{"compound": "hcp Pb", "space_group": "P63/mmc", "system": "(0001) surface, 5.8 Å film", "observed": "Pb (Fm-3m): work function = 4 eV (value at 0 K)", "method": "WC", "workfunction [eV]": 3.69}
{"compound": "InSb", "system": "(100)-cut slab, about 12 Å thick, with N for the outermost Sb", "method": "PBEsol", "workfunction [eV]": 4.91}
{"compound": "HfNbS4", "space_group": "P2/m, no. 10", "system": "2D form, 2 layers", "method": "PBE+D3(BJ)", "workfunction [eV]": 5.37}
{"compound": "rhombohedral Sb", "space_group": "R-3m", "system": "(0001) surface, 18.4 Å film", "observed": "Sb (rhombohedral, R-3m): work function = 4.6 eV", "method": "PBEsol", "workfunction [eV]": 4.30}
{"compound": "ZnIn2", "space_group": "I4/mcm, no. 140", "system": "(101) slab, 8.6 Å film", "method": "PBE", "workfunction [eV]": 3.93}
{"compound": "TiMo", "space_group": "P2_1/m, no. 11", "system": "(001) slab, 10.1 Å film", "method": "PBEsol", "workfunction [eV]": 3.48}
{"compound": "TiCrC2", "space_group": "R-3m", "system": "(11-20) surface, 4.4 Å film", "method": "PBEsol", "remark": "doubtful", "workfunction [eV]": 4.33}
{"compound": "MoSiC2", "space_group": "R3m, no. 160", "system": "(11-20) slab, 6.2 Å film", "method": "PBE", "workfunction [eV]": 4.56}
{"compound": "RuNiSi2", "space_group": "P2_1, no. 4", "system": "(100) slab, 13.7 Å film", "method": "HSE06", "remark": "doubtful", "workfunction [eV]": 4.35}
{"compound": "NiCuAl3", "space_group": "P3m1, no. 156", "system": "(11-20) slab, 4.1 Å film", "method": "LDA", "workfunction [eV]": 4.74}
{"compound": "Fe2P-type Pt2Ge", "space_group": "P-62m", "system": "(10-10) surface, 11.8 Å film", "method": "PBEsol", "workfunction [eV]": 5.14}
{"compound": "TiNbCu2", "space_group": "P2/m, no. 10", "system": "(100) slab, 9.6 Å film", "method": "r2SCAN", "workfunction [eV]": 3.77}
{"compound": "LaSi", "space_group": "Cmcm, no. 63", "system": "(100) slab, 4.6 Å film", "method": "r2SCAN", "workfunction [eV]": 2.96}
{"compound": "VMoC", "space_group": "I-4m2, no. 119", "system": "(100) slab, 8.3 Å film", "method": "PBEsol", "workfunction [eV]": 4.36}
{"compound": "ordered CdSe0.5Te0.5", "space_group": "P4/nmm, no. 129", "system": "(100) slab, 6.3 Å film", "method": "WC", "workfunction [eV]": 4.93}
{"compound": "PdSi", "space_group": "P4/nmm", "system": "(110) surface, 9.6 Å film", "method": "PBE", "workfunction [eV]": 4.81}
{"compound": "TiAl2", "system": "(001)-cut slab, about 12 Å thick, with Ge for the outermost Al", "method": "LDA", "workfunction [eV]": 4.10}
{"compound": "MoP2", "space_group": "Cmc2_1, no. 36", "system": "(010) slab, 22.3 Å film", "method": "PBE", "workfunction [eV]": 4.80}
{"compound": "hcp Lu", "system": "(0001) slab, 10.7 Å film", "observed": "Lu (hcp, P63/mmc): work function = 3.3 eV", "method": "LDA", "workfunction [eV]": 3.63}
{"compound": "NbB2", "system": "(11-20)-cut slab, about 9 Å thick, with W for the outermost Nb", "method": "PBEsol", "workfunction [eV]": 5.37}
{"compound": "MnNbSi2", "space_group": "P21", "system": "(001) surface, 4.8 Å film", "method": "PBEsol", "remark": "doubtful", "workfunction [eV]": 4.12}
{"compound": "Co2Ag2Al3", "space_group": "Cm, no. 8", "system": "(010) slab, 5.7 Å film", "method": "SCAN", "workfunction [eV]": 4.20}
{"compound": "LaTiGe2", "space_group": "Cmcm, no. 63", "system": "(001) slab, 8.3 Å film", "method": "PBEsol", "workfunction [eV]": 3.46}
{"compound": "Heusler TiCo2Mn", "space_group": "Fm-3m, no. 225", "system": "(110) slab, 4.1 Å film", "method": "r2SCAN", "remark": "doubtful", "workfunction [eV]": 4.31}
{"compound": "TiPtCuAl3", "space_group": "Amm2, no. 38", "system": "(010) slab, 5.5 Å film", "method": "PBEsol", "workfunction [eV]": 4.22}
{"compound": "monoclinic CoGe", "system": "(100) slab, 11.6 Å film", "method": "BLYP", "workfunction [eV]": 4.20}
{"compound": "CdHgPCl", "space_group": "R3m, no. 160", "system": "2D form, 3 layers", "method": "PBE+D3(BJ)", "remark": "doubtful: the k-mesh, or the interpolation on it, may be too coarse", "workfunction [eV]": 4.33}
{"compound": "Nb2S5", "space_group": "Pmmn, no. 59", "system": "(010) slab, 15.1 Å film", "method": "r2SCAN", "workfunction [eV]": 5.50}
{"compound": "δ-Ni2Si", "system": "(100) slab, 9.8 Å film", "observed": "Ni2Si (Pnma): work function = 4.94 eV", "method": "PW91", "workfunction [eV]": 4.70}
{"compound": "TaVN2", "space_group": "Imm2, no. 44", "system": "(100) slab, 7.2 Å film", "method": "PBEsol", "workfunction [eV]": 3.98}
{"compound": "PdNiGe2", "space_group": "Pmn2_1, no. 31", "system": "(100) slab, 3.5 Å film", "method": "PBE", "workfunction [eV]": 4.81}
{"compound": "NiAgAl2", "space_group": "R-3m, no. 166", "system": "(11-20) slab, 5.6 Å film", "method": "PBE", "workfunction [eV]": 4.24}